DFT results

Q: What does PBE give for the (110) surface of B2 CoAl (space group Pm-3m) (8.1 Å film)?
A: The surface formation energy is 2.2 J/m2.

Task: estimate the r2SCAN+D3(BJ) result for monoclinic gallium(III) oxide(001) (thickness t = 22.6 Å) (remark: doubtful: it includes the strain energy of another functional's geometry).
Answer: surface formation energy 1.5 J/m2

Q: What does PBE0@PBE give for the (001) surface of CsBSe3 (space group P21/c) (5.9 Å film)?
A: The ionization potential is 5.6 eV.

Q: What does optB88-vdW give for the neutral molybdenum vacancy in TaMoS4 (space group No. 187) (in-plane strain: +1% biaxial, plane: (0001), cell size: 24 atoms, μi = μi(pure element)) (remark: doubtful: it includes the strain energy of another functional's geometry)?
A: The E_f is 6.4 eV.

Q: What does PBE give for L10 PdAu(110) (thickness t = 8.0 Å) (remark: doubtful: it includes the strain energy of another functional's geometry)?
A: The surface formation energy is 1.3 J/m2.

Task: estimate the SCAN result for magnesium substituting for indium (next to 1 As and 3 Sb) in In3AsSb2 (space group No. 156) (1 in every 12 substituted).
Answer: D(E) averaged from about 0.4 eV below to about 0.4 eV above EF 0.145 states/eV per atom

Task: estimate the PET-OMat-S (machine-learned potential) result for Mn (space group Fm-3m).
Answer: G_Hill 60.37 GPa, VRH-averaged elastic modulus E 142.9 GPa, elastic stiffness coefficient c11 96.37 GPa, elastic stiffness coefficient c12 64.55 GPa, elastic stiffness coefficient c44 134.4 GPa and Voigt-Reuss-Hill Poisson ratio ν_VRH 0.183
Measurements on Mn (I-43m) find a Young's modulus of 201 GPa (293 K). Measurements on Mn (cubic) find a Poisson's ratio of 0.24. Measurements on Mn (α, cubic, I-43m) find a shear modulus of 78 GPa.

Q: What does MACE-MPA-0 (machine-learned potential) give for Al4PAs3(010) (space group No. 8) (thickness t = 10.0 Å)?
A: The surface formation energy is 0.7 J/m2.

Q: What does r2SCAN give for TaNbO5(010) (space group No. 11) (thickness t = 5.7 Å)?
A: The ionization potential is 6.4 eV.

Q: What does PBE give for the (10-10) face of indium phosphide (InP) (space group No. 194) (thickness t = 10.1 Å)?
A: The surface formation energy is 0.6 J/m2.
Measurements on InP (F-43m) find a surface energy of 0.86 J/m² (single crystal, (110) face, indentation bend fracture).

Q: What does PBEsol give for the (010) surface of Sc2GaN3 (space group Immm) (9.0 Å film)?
A: The E_vac − E_CBM is 3.1 eV.

Q: What does PBE give for ZrHf2TiO8 (space group No. 21)?
A: The cell volume per atom is 14 Å3/atom.